First-principles data

intermetallic BaCaCu$_4$In$_2$ (Pmm2)
functional: r²SCAN
mean distance from Ba to its 13 nearest neighbours: 3.424 Å